DFT results

| compound | system | method | remark | slab HOMO energy vs. vacuum before the reaction step [eV] | E_LUMO (slab, before reaction, vs. vacuum) [eV] | change in surface-normal dipole per cell at the TS vs. the pre-reaction surface (outward positive) [e Å] |
|---|---|---|---|---|---|---|
| amorphous SiO2 with a surface OH density of 4.1 nm⁻² | etch step (*O)3SiF + H2S(g) → (*O)2SiF(SH) + *OH (H2S breaking the Si-O back bond), at the Si that starts bonded to F at 1.58, O at 1.60, O at 1.61 and O at 1.63 Å, whose 1.63 Å bond breaks, 1.45 nm² cell | r²SCAN+rVV10 | one patch of a glass that a learned potential made; one site of one small amorphous model; the reference surface relaxed to a lower form; the surface is metastable, as it has a lower form | -8.31 | -2.09 | 0.11 |